DFT results

monoclinic ordered GaSe0.75S0.25 (C2/m) / r²SCAN0 / calculated largest gap near EF: 2.899 eV / calculated highest occupied to lowest unoccupied eigenvalue gap: 2.899 eV
monoclinic ordered Hg0.6Zn0.4Te (Cm), Cu substitutional on Zn, 1 in 6 / DFT (r2SCAN) / calculated largest gap near EF: 0.224 eV / calculated highest occupied to lowest unoccupied eigenvalue gap: 0.000 eV
monoclinic ordered AlP0.625As0.375 (Cm), Si substitutional on As (site 2 of 2), 8.33% Si / DFT-LDA / calculated largest gap near EF: 1.534 eV / calculated highest occupied to lowest unoccupied eigenvalue gap: 0.000 eV
trigonal ordered Mg0.25Cd0.75Se (P3m1) / hybrid DFT (HSE06) / calculated largest gap near EF: 1.906 eV / calculated highest occupied to lowest unoccupied eigenvalue gap: 1.906 eV
HfP2S6 (Fdd2), Si substituting for P, 1 in 8 / DFT (r2SCAN) / calculated largest gap near EF: 2.593 eV / calculated highest occupied to lowest unoccupied eigenvalue gap: 0.000 eV
zinc aluminate spinel, Nb substitutional on Zn, 1 in 8 / hybrid DFT (HSE06) (remark: doubtful: the moment doesn't fit the electron count, so bands are partly filled on this k-mesh) / calculated largest gap near EF: 4.306 eV / calculated highest occupied to lowest unoccupied eigenvalue gap: 0.000 eV / net spin magnetisation per cell: 2.75 μB / largest atomic spin magnetic moment: 1.942 μB
AuCoS2 (P2/c) / hybrid DFT (HSE06) / calculated largest gap near EF: 0.768 eV / calculated highest occupied to lowest unoccupied eigenvalue gap: 0.768 eV
SnB2TiO6 (R-3), Ta substituting for Ti, 1 in 4 / hybrid DFT (HSE06) (remark: doubtful: the cells may differ in a second way, such as a distortion that only some of them made, so their differences needn't come from the stated change) / calculated largest gap near EF: 2.523 eV